* La<sub>2</sub>Pt<sub>4</sub>GaSb<sub>3</sub> (space group P-4m2): r²SCAN reflectance at 450 nm 43 %, reflectance at 550 nm 45 %, reflectance at 633 nm 48 %, reflectance at 650 nm 48 %
* SrLa2Ni (space group R3m): r²SCAN reflectance at 450 nm 46 %, reflectance at 550 nm 47 %, reflectance at 633 nm 57 %, reflectance at 650 nm 58 %
* ScNi6As4 (space group P-6m2): r²SCAN reflectance at 450 nm 47 %, reflectance at 550 nm 46 %, reflectance at 633 nm 46 %, reflectance at 650 nm 47 %
* YbMgSn (space group P-62m): r²SCAN reflectance at 450 nm 60 %, reflectance at 550 nm 59 %, reflectance at 633 nm 57 %, reflectance at 650 nm 56 %
* BaAlSn<sub>2</sub> (space group Cmcm): r²SCAN reflectance at 450 nm 52 %, reflectance at 550 nm 51 %, reflectance at 633 nm 48 %, reflectance at 650 nm 49 %
* AgAuSb (space group F-43m): r²SCAN reflectance at 450 nm 50 %, reflectance at 550 nm 34 %, reflectance at 633 nm 43 %, reflectance at 650 nm 48 %
* C15 CuBe<sub>2</sub>: r²SCAN reflectance at 450 nm 44 %, reflectance at 550 nm 44 %, reflectance at 633 nm 51 %, reflectance at 650 nm 53 %
* La<sub>4</sub>PtTeSe<sub>2</sub> (space group P2/m): r²SCAN+rVV10 reflectance at 450 nm 23 %, reflectance at 550 nm 16 %, reflectance at 633 nm 25 %, reflectance at 650 nm 29 %
* LaIrSb (space group P-62m): r²SCAN reflectance at 450 nm 49 %, reflectance at 550 nm 47 %, reflectance at 633 nm 42 %, reflectance at 650 nm 43 %
* Ni<sub>3</sub>Au<sub>2</sub>In<sub>2</sub> (space group R-3m): r²SCAN reflectance at 450 nm 50 %, reflectance at 550 nm 44 %, reflectance at 633 nm 57 %, reflectance at 650 nm 58 %
* YRhAl<sub>2</sub> (space group Cmcm): r²SCAN reflectance at 450 nm 47 %, reflectance at 550 nm 53 %, reflectance at 633 nm 58 %, reflectance at 650 nm 59 %
* V<sub>5</sub>Mo (space group P-3m1): r²SCAN reflectance at 450 nm 54 %, reflectance at 550 nm 55 %, reflectance at 633 nm 57 %, reflectance at 650 nm 58 %
* Y<sub>8</sub>P<sub>4</sub>Se<sub>3</sub>S (space group R-3m): r²SCAN reflectance at 450 nm 24 %, reflectance at 550 nm 15 %, reflectance at 633 nm 7 %, reflectance at 650 nm 8 %
* Pd3PrS4 (space group Pm-3n): r²SCAN reflectance at 450 nm 36 %, reflectance at 550 nm 37 %, reflectance at 633 nm 44 %, reflectance at 650 nm 44 %
* Y2Ag3Al5 (space group Ibam): r²SCAN reflectance at 450 nm 49 %, reflectance at 550 nm 47 %, reflectance at 633 nm 48 %, reflectance at 650 nm 48 %
* Sc<sub>2</sub>Zn<sub>2</sub>Ga (space group P4/mbm): r²SCAN reflectance at 450 nm 52 %, reflectance at 550 nm 51 %, reflectance at 633 nm 51 %, reflectance at 650 nm 54 %
* Sr<sub>2</sub>In<sub>3</sub>Ga<sub>5</sub> (space group P-4m2): r²SCAN reflectance at 450 nm 62 %, reflectance at 550 nm 58 %, reflectance at 633 nm 61 %, reflectance at 650 nm 61 %
* Fe2MnGa (space group Immm): r²SCAN reflectance at 450 nm 47 %, reflectance at 550 nm 51 %, reflectance at 633 nm 54 %, reflectance at 650 nm 55 %
* Bi<sub>3</sub>InTe<sub>4</sub> (space group I4/mmm): r²SCAN+rVV10 reflectance at 450 nm 74 %, reflectance at 550 nm 71 %, reflectance at 633 nm 68 %, reflectance at 650 nm 69 %
* Nb<sub>2</sub>InC (niobium indium carbide) (space group R-3m): r²SCAN reflectance at 450 nm 52 %, reflectance at 550 nm 48 %, reflectance at 633 nm 48 %, reflectance at 650 nm 48 %
* InSb2Te (space group C2/m): r²SCAN+rVV10 reflectance at 450 nm 74 %, reflectance at 550 nm 73 %, reflectance at 633 nm 75 %, reflectance at 650 nm 75 %
* PdAu<sub>6</sub>Zn<sub>2</sub> (space group C2/m): r²SCAN reflectance at 450 nm 51 %, reflectance at 550 nm 68 %, reflectance at 633 nm 78 %, reflectance at 650 nm 79 %
* Y<sub>3</sub>Au<sub>2</sub>In<sub>3</sub> (space group P-62m): r²SCAN reflectance at 450 nm 48 %, reflectance at 550 nm 49 %, reflectance at 633 nm 64 %, reflectance at 650 nm 65 %
* Co<sub>3</sub>PtAl<sub>4</sub> (space group P4/mmm): r²SCAN reflectance at 450 nm 39 %, reflectance at 550 nm 44 %, reflectance at 633 nm 45 %, reflectance at 650 nm 45 %
* Sc<sub>2</sub>PdAl (space group P4/mmm): r²SCAN reflectance at 450 nm 48 %, reflectance at 550 nm 49 %, reflectance at 633 nm 54 %, reflectance at 650 nm 55 %
* V5Mo4Mn (space group P4/mmm): r²SCAN reflectance at 450 nm 55 %, reflectance at 550 nm 59 %, reflectance at 633 nm 59 %, reflectance at 650 nm 59 %
* Ba2SrCaCu (space group P4/mmm): r²SCAN reflectance at 450 nm 41 %, reflectance at 550 nm 59 %, reflectance at 633 nm 68 %, reflectance at 650 nm 68 %
* CaYCu<sub>2</sub> (space group Amm2): r²SCAN reflectance at 450 nm 49 %, reflectance at 550 nm 61 %, reflectance at 633 nm 71 %, reflectance at 650 nm 72 %
* Y<sub>2</sub>OS (space group P4/nmm): r²SCAN reflectance at 450 nm 44 %, reflectance at 550 nm 35 %, reflectance at 633 nm 46 %, reflectance at 650 nm 50 %
* La2SnAs (space group Cmcm): r²SCAN+rVV10 reflectance at 450 nm 38 %, reflectance at 550 nm 40 %, reflectance at 633 nm 39 %, reflectance at 650 nm 39 %
* YScRu<sub>4</sub> (space group F-43m): r²SCAN reflectance at 450 nm 75 %, reflectance at 550 nm 75 %, reflectance at 633 nm 77 %, reflectance at 650 nm 76 %
* SrZn<sub>4</sub> (space group Cmcm): r²SCAN reflectance at 450 nm 69 %, reflectance at 550 nm 71 %, reflectance at 633 nm 70 %, reflectance at 650 nm 72 %